| compound | symmetry | case | theory | remark | result |
|---|---|---|---|---|---|
| EI fragmentation ScCl3(AsH3) + e⁻ → [AsH3]⁺ + ScCl3 + 2e⁻ (gas phase) | - | - | ωB97M-V//ωB97X-D3(BJ) | not checked against measurements | Eth (thermochemical, 0 K) 10.48 eV |
| OH-terminated a-MoO3 (4.1 OH/nm²) as a model for molybdenum native oxide | - | reaction [C2H3O2]* + Ru(tmm)(CO)3 → [C2H3O2]Ru(tmm)(CO)2* + CO (Ru(tmm)(CO)3 = tricarbonyl(trimethylenemethane)ruthenium) at a full inhibitor layer of acetic acid (bound by AcOH + OH* → C2H3O2* + H2O; 4.1 per nm²), less one molecule per cell,, 1.46 nm² supercell | HSE06-D3(BJ)//r²SCAN+rVV10 | not checked against measurements; a structure isn't fully relaxed; an unconfirmed saddle; one patch of a glass that a learned potential made; the reference layer relaxed to a lower form | ETS relative to the separated reactants 1.29 eV; activation energy from the adsorbed state 1.87 eV |
| amorphous form of InGaZnO4 | - | In atom (bonded to 5 O at 2.06 to 2.28 Å), pristine, quenched model 1 | HSE06 on r²SCAN geometries | such values missed their lab check, which had only other elements; a learned potential made the glass | C_Q (e²qQ/h) of ¹¹⁵In -182 MHz |
| β-Si3N4 | P63/m | Y on Si's site, net spin 1 μB at charge 0 and 0 μB at charge -1 | HISS | this method missed its lab check | (0/-) CTL above the VBM 1.06 eV; (0/-) CTL below the CBM 5.56 eV |
| amorphous In-Ga-Zn oxide (In:Ga:Zn = 1:1:4) | - | Zn atom (bonded to 4 O; to 5 O without the defect; 3.02 Å from the defect) at an O vacancy holding one H (charge +1; as H on metal; the missing O was bonded to 4 Zn; nearest metals Zn at 2.0 Å, Zn at 2.0 Å, Zn at 2.0 Å, Zn at 3.0 Å and Zn at 3.4 Å) | DFT (r2SCAN) | not checked against measurements; a learned potential made the glass; without the cell's charged background, about 0.2 eV higher per unit of positive charge; with the core hole its sign may differ | Zn 1s XPS binding energy shift (initial-state approximation) referenced to the mean of all Zn sites in the defect-free film -0.13 eV; Zn 1s binding energy shift in the initial-state approximation, relative to the same atom without the defect 0.33 eV |
| gas-phase dissociative ionization e⁻ + GeMe2F2 → GeMe2F⁺ + F + 2 e⁻ | - | - | PBE0-D3(BJ)//ωB97X-D3(BJ) | not checked against measurements | Eth (thermochemical, 0 K) 12.58 eV |
| the gas-phase ion-pair formation e⁻ + SiBr(NMe2)3 → SiBr(NMe2)2⁺ + NMe2⁻ + e⁻ | - | - | B2GP-PLYP-D3(BJ)//ωB97X-D3(BJ) | not checked against measurements | Eth (thermochemical, 0 K) 9.39 eV |
| O adatom on a bare RuAl(110) slab | - | surface concentration 1.00E14 cm-2 | RPBE | - | shortest interfacial O-Ru bond, adsorbate O to substrate Ru 2.04 angstrom |
| the gas-phase ion-pair formation e⁻ + SeS2 → SeS⁺ + S⁻ + e⁻ | - | - | B2GP-PLYP-D3(BJ)//ωB97X-D3(BJ) | not checked against measurements | Eth (thermochemical, 0 K) 9.13 eV |
| gaseous HfCl3(Me-amd)⁺ | - | doublet, cation of: trichloro(N,N'-dimethylacetamidinato)hafnium | ωB97X-D3(BJ) | - | maximum Hirshfeld spin population ρs(Cl) 0.01; Hirshfeld spin population on the N,N'-dimethylacetamidinato ligand 0.97 |
| amorphous form of Ga2O3 | - | Ga atom (bonded to 4 O; 3.92 Å from the defect) at an O vacancy (charge 0; the missing O was bonded to 4 Ga; nearest metals Ga at 1.5 Å, Ga at 1.8 Å, Ga at 2.3 Å, Ga at 2.3 Å and Ga at 3.4 Å) | DFT (r2SCAN) | not checked against measurements; a learned potential made the glass; with the core hole its sign may differ | Ga 1s XPS binding energy shift (initial-state approximation) referenced to the mean of all Ga sites in the defect-free film 0.02 eV; Ga 1s binding energy shift in the initial-state approximation, relative to the same atom without the defect -0.24 eV |
| TiN(001)/a-Al2O3/TiN(001) MIM structure with 5.2 added oxygen atoms per nm² | - | Al atom (bonded to 4 O at 1.76 to 1.87 Å; bonded to the added O; 3.2 Å into the amorphous Al2O3 from the electrode's outer plane) at interstitial O (2.1 Å into the amorphous Al2O3 from the electrode's outer plane) in a stack | PBEsol ΔSCF on r²SCAN geometries | atoms' shifts narrowly missed their lab check; one small model of the interface; the stack has a lower, rebuilt form; includes a wider rearrangement of the stack; atoms move off their sites; the oxide's binding energies are probably too high | Fermi-level-referenced Al 2p binding energy (calibrated with one measured line) 74.61 eV |
| thermal atomic layer deposition of TaSi2 from TaBr5, followed by SiCl4 and then H2, on the Si-terminated TaSi2(10-12) surface | - | doses: 10 Pa for 2 s then 100 Pa for 10 s then 100 Pa for 10 s, with 5 s purges | a mean-field microkinetic model on optB88-vdW//rev-vdW-DF2 (worse than guessing on published processes) | this model missed its lab check; some by-products' volatility is assumed; no growth of TaSi2; that may be false, as this functional puts deposition too far uphill; not yet steady | net Si loading per cycle at T = 100 °C 0.0067 atoms/nm²; net Ta loading per cycle at T = 100 °C 0.00 atoms/nm²; net Si loading per cycle at T = 200 °C -0.069 atoms/nm²; net Ta loading per cycle at T = 200 °C 0.00 atoms/nm² |
| tetragonal SnO | - | As interstitial defect | r²SCAN+rVV10 with HSE06 band edges | an unsure finite-size correction; a lower state may be missing; this method missed its lab check | (0/-) CTL above the VBM 0.15 eV; (0/-) CTL below the CBM 0.13 eV |
| InAs (F-43m) with C on 6.25% of the As sites (1.1×10²¹ cm⁻³) | - | periodic array of neutral dopants, at the undoped r2SCAN+rVV10 lattice, no spin-orbit coupling | DFT (r2SCAN) | not checked against measurements; the doped cell's gap is inverted | scattering potential of the dopant for valence band holes (product of cell volume and r.m.s. matrix element, wave vector change 0.73 Å⁻¹, 0.26 eV from the band edge) 23 eV Å³ |
| aqueous reaction of H3PO4 with Si(OH)3–NH2 (a molecular model of silicon nitride) to cleave the Si–N linkage | - | 3 added explicit waters, c(etchant) = 1 mol/L, along the associative path | DLPNO-CCSD(T)/CBS//B3LYP-D4 plus ωB97M-V/SMD solvation | this method missed its lab check; ωB97M-V's Si-N barriers are far below those from measured etch rates | Gibbs free energy barrier at 25 °C (largest rise from the reactants or any preceding minimum) 28.9 kJ mol⁻¹; common logarithm of the transition-state theory (TST) rate per bond per second in 1 molar etchant at 25 °C 7.7 |
| adatom of Ti on the Se face of free-standing Janus 2H-MoSSe monolayer | - | - | dielectric-dependent range-separated hybrid r²SCAN | the same atoms are lower as another defect; such values missed their lab check | (+/0) CTL above the VBM 1.50 eV; (+/0) CTL below the CBM 1.09 eV; vacuum-referenced (+1/0) charge transition level -4.84 eV; (0/-) CTL above the VBM 2.38 eV; (0/-) CTL below the CBM 0.21 eV; vacuum-referenced (0/-1) charge transition level -3.95 eV |
| HfSiO4 | #141 | defect pair of Al incorporated on the Si sublattice and P incorporated on the Si sublattice, charge state 0, Cs symmetry | PBEsol at r²SCAN's lattice | - | average distance between the defect P atom and 4 neighboring O atoms 1.549 angstrom |
| Σ3 (112) symmetric tilt grain boundary about the [1-10] axis in CsCl-type NiAl, with Zn substituting for Ni | - | number of solute atoms per unit GB area = 1.24 nm⁻² | RPBE | not checked against measurements | energy of segregation from the same kind of site in bulk NiAl to the most stable site (negative if bound) -0.32 eV |
| threefold-coordinated Si atom (O_3≡Si•) near the interface of SiO2 on Si(001) (model 3) | - | 3.6 Å into the amorphous SiO2 from interface 2, total charge 0, reaction: Si-H + H′2 → Si-H′ + HH′ | r²SCAN + harmonic transition-state theory | one path at one site in one model; only H's modes are counted; no tunnelling; the same calculation in HSE06 missed its lab check | hydrogen-to-deuterium isotope effect on the forward reaction rate at 125 °C 2.0; hydrogen-to-deuterium isotope effect on the forward reaction rate at 400 °C 2.0; kH/kD for the reverse reaction at 125 °C 1.7; kH/kD for the reverse reaction at 400 °C 1.9 |
| In3AlAs4 | #215 | Co incorporated on the In sublattice, ordered alloy | r²SCAN+rVV10 with HSE06 band edges | this method missed its lab check | upper limit of the stable charge-state range 0.00 e; q_min (lowest stable charge state) -1 e |
| gas-phase dissociative ionization e⁻ + benzotriazole → C6H4N3⁺ (SMILES c1ccc2c(c1)[N]N=N2) + H + 2 e⁻ | - | - | PBE0-D3(BJ)//ωB97X-D3(BJ) | a ground state's spin is unsure | Eth (thermochemical, 0 K) 13.66 eV |
| interstitial H in amorphous In-Zn oxide (In:Zn = 1:5) | - | charge +1, as a hydroxyl whose O is bonded to Zn at 1.99 Å, Zn at 2.00 Å, Zn at 2.08 Å, with the next O 1.93 Å from H | DFT (r2SCAN) | a learned potential made the glass; this method's wavenumbers just missed their lab check | calculated harmonic O-H stretch frequency 3480 1/cm; O–H bond length 0.977 angstrom; Bader charge of H 0.59 e |
| a Si dangling bond (backed by two Si and one O) near the interface of Al2O3 on Si(001) | - | 0.6 Å into the Si from interface 1, the upper (001) face of Si against Al2O3, total charge 0, reaction: Si• + NH3 → Si-NH2 + H | HISS | one path at one site in one model; the bonds that change differ from those named; the released atom ends up bonded, not free; not checked against measurements | energy of the transition state relative to the final state 0.39 eV |